{"formula": "gaseous Mn(OH)(Me-amd)", "case": "name: (N,N'-dimethylacetamidinato)(hydroxo)manganese", "xc": "binary-encounter-Bethe (BEB) theory on Hartree-Fock orbitals with an ωB97M-V threshold", "remark": "not checked against measurements; its ionization threshold is unsure", "total electron-impact ionization cross section at the peak [Å²]": 18.6, "electron energy E_max at peak ionization cross section [eV]": 84}
{"formula": "diamond cubic Si", "sg": "Fd-3m", "case": "Te_Si–Sn_Si center, charge +1, spin 1/2, about C3v symmetry, nucleus: Si with 4 Si at 2.35 to 2.36 Å, 5.76 Å from the atom with the most spin, mean of 6 alike", "xc": "HSE06", "remark": "probably depends on the cell's size; the isotropic part lacks core polarization", "weakest principal silicon-29 hyperfine coupling [MHz]": -19.0, "intermediate-magnitude principal value of the ²⁹Si hyperfine tensor [MHz]": -19.0, "largest-magnitude principal value of the ²⁹Si hyperfine tensor [MHz]": -20.1}
{"formula": "pristine rhodium (111) substrate", "case": "surface Rh atom (bonded to 9 Rh, and to Cl of the adsorbate; level with the adsorbate-free surface's top heavy atom; one of 4 alike) beside intact adsorbed WOCl4, adsorbate coverage of 1.01 per nm²", "xc": "PBEsol ΔSCF on r²SCAN+rVV10 geometries", "remark": "its lab check passed, but had no case like this; partly dissociated, with a bond stretched by over 18%; at best metastable, as a reacted form is lower", "Rh 3d5/2 BE (vs. E_F, one-point calibration to experiment) [eV]": 306.85, "ΔE_B(Rh 3d5/2) relative to the substrate line [eV]": -0.36}
{"formula": "monoclinic HfO2", "sg": "P21/c", "case": "Nb on Hf's site next to a vacancy of O, charge -3, spin 1, on the O site with 3 Hf at a mean 2.08 Å, about C1 symmetry, nucleus: Hf with 7 O at 2.04 to 2.26 Å, 3.85 Å from the atom with the most spin", "xc": "HSE06", "remark": "hardly checked against measurements for such a metal; the ground state is unsure; the isotropic part lacks core polarization", "Hf-177 isotropic HFCC [MHz]": 4.74, "axial part (A∥ − A_iso)/2 of the ¹⁷⁷Hf hyperfine tensor [MHz]": 0.21}
{"formula": "SiH₂Cl₂* → SiH₂Cl* + Cl* on Co/Si-terminated CoSi(100) with 0.6 iPr-dad per nm²", "case": "1.56 nm² cell, iPr-dad: 1,4-diisopropyl-1,4-diazabutadiene", "xc": "optB88-vdW//rev-vdW-DF2", "remark": "the same calculation in rev-vdW-DF2 missed its lab check on clean surfaces' barriers; the barrier may be far too high, as the path may not begin at the reactant's lowest pose", "reverse reaction barrier with respect to separately adsorbed products [eV]": 0.61, "E_a,app (from the gas-phase reactant) [eV]": -1.42}
{"formula": "bare W(110)", "case": "Cl atom (bonded to Zr, and to W of the surface; one of 3 alike) of intact adsorbed ZrCl4, coverage 0.88 per nm²", "xc": "PBEsol ΔSCF on r²SCAN+rVV10 geometries", "remark": "its lab check passed, but had no case like this; partly dissociated, with a bond stretched by over 18%", "Cl 2p3/2 BE (vs. E_F, one-point calibration to experiment) [eV]": 198.98}
{"formula": "α-Al₂O₃", "sg": "R-3c", "case": "Y_Al–C_Al center, charge 0, spin 1/2, about C1 symmetry, nucleus: C with 3 O at 1.38 to 1.39 Å, part of the defect and with the most spin", "xc": "HSE06", "smallest-magnitude principal component of the carbon-13 HFC tensor [MHz]": 316, "intermediate-magnitude principal value of the ¹³C hyperfine tensor [MHz]": 317, "A(¹³C) principal value (largest in magnitude) [MHz]": 552, "core spin-polarisation contribution to the ¹³C Fermi contact term [MHz]": -85.0}
{"formula": "dangling bond on a silicon atom with two Si and one O nearest neighbors, in the vicinity of the HfO₂/Si(001) interface", "case": "0.4 Å into the Si from interface 1, the upper (001) face of Si against HfO2, total charge 0, reaction: Si• + H2S → Si-SH + H", "xc": "HSE06", "remark": "one path at one site in one model; the bonds that change differ from those named; the released atom ends up bonded, not free; not checked against measurements", "apparent reaction barrier measured from the isolated neutral dangling bond and gaseous H₂S [eV]": 0.75, "energy of the final state with respect to the neutral dangling bond plus free H₂S [eV]": 0.42}